{"formula": "SrB2C6", "sg": "Fmm2", "xc": "PBEsol, quasi-harmonic to first order", "mean linear thermal expansion at 300 K by PBEsol [10⁻⁶/K]": 3.3, "mean linear thermal expansion from 300 to 1000 K by PBEsol [10⁻⁶/K]": 4.7, "mean Grüneisen parameter at 300 K by PBEsol": 0.61, "thermal pressure coefficient at 300 K by PBEsol [MPa/K]": 0.92}
{"formula": "cadmium cyanamide", "sg": "R-3m", "case": "gap: HSE06, wavelength: 589, thickness: 500", "xc": "r²SCAN with independent particles and HSE06's gap, at 589 nm", "refractive index at 589 nm, if that lies below the direct gap": 2.07, "birefringence at 589 nm, if that lies below the direct gap": 0.733}
{"formula": "Sc2Ni2Se3", "sg": "Imm2", "xc": "DFT-r2SCAN", "remark": "without LO-TO splitting", "highest zone-center phonon [cm-1]": 268}
{"formula": "Ba2Mn2SbAsF2", "sg": "P4mm", "xc": "DFT-r2SCAN", "largest atomic moment [μB]": 4.07, "magnetisation [T]": 0.00, "lead of parallel spins over the best other order [meV per magnetic atom]": -364}